{"compound": "ordered AlP₀.₄Sb₀.₆", "space_group": "Imm2", "system": "neutral H interstitial, relative to the pure elements, supercell of 30 atoms", "method": "LDA", "remark": "doubtful: it includes the strain energy of another functional's geometry", "formation energy [eV]": 1.04}
{"compound": "CsAsH", "space_group": "C2/m", "system": "neutral As vacancy, 54-atom cell, from the pure elements", "method": "r2SCAN+D3(BJ)", "formation energy [eV]": 2.13}
{"compound": "Mn2Cl2BrI", "space_group": "Cm", "system": "neutral Cl vacancy (site 1 of 2), 24-atom cell, from the pure elements", "method": "SOGGA", "remark": "doubtful: it includes the strain energy of another functional's geometry", "formation energy [eV]": 3.25}
{"compound": "HfNbTe₄", "space_group": "P3̄m1", "system": "neutral Nb vacancy, relative to the pure elements, supercell of 24 atoms", "method": "HSE06+D3(BJ)", "remark": "doubtful: it includes the strain energy of another functional's geometry", "formation energy [eV]": 2.84}
{"compound": "Pb₄SnS₅", "space_group": "C2/m", "system": "neutral S vacancy (site 3 of 3), relative to the pure elements, supercell of 30 atoms", "method": "LAK", "remark": "doubtful: it includes the strain energy of another functional's geometry", "formation energy [eV]": 2.28}
{"compound": "K2S2O5", "space_group": "P21/m", "system": "neutral S vacancy (next to 2 O), 36-atom cell, from the pure elements", "method": "SevenNet-0 (machine-learned potential)", "formation energy [eV]": 3.34}
{"compound": "WSTe", "system": "neutral S vacancy in a sheet, relative to the pure elements, supercell of 36 atoms", "method": "r2SCAN+D3(BJ)+SOC", "remark": "doubtful: it includes the strain energy of another functional's geometry", "formation energy [eV]": 3.21}
{"compound": "MgSc₃N", "space_group": "P1", "system": "neutral Sc vacancy (site 1 of 6), relative to the pure elements, supercell of 30 atoms", "method": "r2SCAN", "formation energy [eV]": 3.00}